Simulation summary

Formula & Space group & Case & Method & Remark & Result \\
\hline
electron-attachment-induced NO loss from gas-phase Co(CO)$_{2}$(NO) giving Co(CO)$_{2}$⁻ & - & - & r2SCAN-D4//ωB97X-D3(BJ) & not checked against measurements; a ground state's spin is unsure & 0 K thermochemical threshold energy 1.40 eV \\
baddeleyite-type HfO$_{2}$ & - & complex of an interstitial H atom and a Ti dopant on a Hf site, charge 0, spin 1/2, about C1 symmetry, nucleus: Ti with 7 O at 2.08 to 2.20 Å and 1 H at 2.20 Å, part of the defect and with the most spin & DD-PBE0 on HSE06 geometries & - & atomic spin population (Voronoi partitioning) 0.895 electrons \\
dissociation of adsorbed CHNH into adsorbed CNH and H on Si/Ti-terminated C54 TiSi$_{2}$(131) (a < b < c setting) & - & - & optB88-vdW//rev-vdW-DF2 & not checked against measurements & reaction energy for separately adsorbed reactants and products 0.42 eV \\
β-CuSe & - & r2SCAN structure, axes a < b < c & r2SCAN with spin–orbit coupling & - & ballistic conductance per unit area across the (111) plane 0.376 ×10¹⁵ S/m² \\
In_Al in Al$_{3}$Sc(111) (top surface layer, Al/Sc-terminated) & - & - & rev-vdW-DF2 & - & In height above the topmost atoms of the clean surface 0.39 angstrom; off-center displacement of In 0.39 angstrom; distance from the indium atom to its nearest aluminum neighbor 2.96 angstrom; distance from the indium atom to its nearest scandium neighbor 2.98 angstrom; Bader effective charge of In -0.53 e; Δr$_{max}$ (host atoms) 0.06 angstrom \\
OH-terminated amorphous SiO$_{2}$ (4.1 OH nm⁻²) & - & reaction O-[C4H12NSi]* + Zr(NMe2)4 → O-Zr(NMe2)3* + [C4H12NSi]NMe2 (Zr(NMe2)4 = tetrakis(dimethylamido)zirconium) at a full inhibitor layer of bis(dimethylamino)dimethylsilane (bound by SiMe2(NMe2)2 + H* → SiC4H12N* + C2H7N; 2.1 per nm²), 1.45 nm² cell & r2SCAN+rVV10 & an unconfirmed saddle; one patch of a glass that a learned potential made; the slab has a lower form & r‡(Si–N) for the reacting atoms 2.56 angstrom; r‡(Zr–O) for the reacting atoms 2.86 angstrom; r‡(Si–O) for the reacting atoms 1.75 angstrom; r‡(Zr–N) for the reacting atoms 2.18 angstrom \\
Ir(111)-(2×2) with 0.25 ML of O in fcc sites & - & Al atom (bonded to 3 Cl, and to O of the surface) of intact adsorbed AlCl3, coverage 0.98 per nm² & r2SCAN ΔSCF on r2SCAN+rVV10 geometries & its lab check passed, but had no case like this; its calibration, in a metal, may not carry over & aluminum 2p3/2 electron binding energy below the Fermi level after calibration against a single experimental peak 74.09 eV \\
(2×1)-reconstructed Si(100) carrying one F on every dimer atom & - & etch step (*Ge)(*Si)SiF2 + F2(g) → (*Si)SiF3 + *GeF (F2 breaking the Si-Ge back bond; once the site has reacted with 1 F2; Ge in place of one of the site's Si neighbours), 1.18 nm² cell & rev-vdW-DF2//r2SCAN+rVV10 & not checked against measurements & ΔE$_{ads}$ before reaction (negative if bound) -0.11 eV; reaction energy ΔE = E(product) − E(separated reactants), most favorable site found -6.84 eV \\
InGaZnO$_{4}$ & P2/m & complex of an interstitial F atom and a Sn dopant on a Ga site, Ga and Zn ordered in rows, charge +1, spin 1/2, about Cs symmetry, nucleus: Sn with 5 O at 2.01 to 2.11 Å and 1 F at 2.07 Å, part of the defect, 4.28 Å from the atom with the most spin & hybrid DFT (HSE06) & - & atomic spin population (Voronoi partitioning) 0.000 electrons; d-orbital spin population in the atom's PAW sphere 0.001 electrons \\
gas-phase dissociative ionization e⁻ + Al(CH2Ph)Cl2 → AlCl2⁺ + CH2Ph + 2 e⁻ & - & - & PBE0-D3(BJ)//ωB97X-D3(BJ) & not checked against measurements & 0 K thermochemical threshold energy 10.80 eV \\
ordered Hf$_{0.5}$Zr$_{0.5}$O$_{2}$ & P2$_{1}$ & Mg dopant on a Hf site, an ordered alloy, with the pure elements as reservoirs & r2SCAN with HSE06 band edges & not checked against measurements & energy of defect formation with the Fermi level at the gap centre 4.21 eV; lowest-formation-energy charge state at midgap -2 e \\
zinc blende BP & - & Na dopant on a B site & r2SCAN with HSE06 band edges & a charge may not be stable & trap level E$_{t}$ − E$_{v}$ (+/2+) 0.15 eV; trap depth E$_{c}$ − E$_{t}$ (+/2+) 1.81 eV; trap level E$_{t}$ − E$_{v}$ (2-/-) 1.95 eV; trap depth E$_{c}$ − E$_{t}$ (2-/-) 0.02 eV \\